Within HSE06, a Zn$_\text{Na}$ center (site 2 of 2) in Na$_3$LiI$_4$ [Cmmm, no. 65] (site fraction 1/12) is found to have a theoretical widest gap near the Fermi level of 2.192 eV, a theoretical gap between filled and empty levels of 0.866 eV, a net spin moment of the cell of 1 μB and a largest spin moment on one atom of 0.528 μB.
As measured, MgF2 (P42/mnm) has a band gap of 12.0 eV. tetragonal MgF$_2$ was studied in GW (G0W0 from r2SCAN), where its theoretical widest gap near the Fermi level equals 11.65 eV and its theoretical gap between filled and empty levels equals 11.65 eV.
Within PBEsol, Zn6S5Se [C222] is found to have a theoretical widest gap near the Fermi level of 1.900 eV and a theoretical gap between filled and empty levels of 1.900 eV.
Within PBEsol, a neutral P vacancy in NaBeP [P63/mmc] (54-atom cell) is found to have a theoretical widest gap near the Fermi level of 0.932 eV and a theoretical gap between filled and empty levels of 0.000 eV.